Simulation summary

DFT (r2SCAN) predicts that In5O9Y (space group Cm) (remark: doubtful: the cell and its end members may not have kept one structure) has an energy of mixing from Y2O3 and In2O3 in the C2/m structure of 0.720 meV/atom.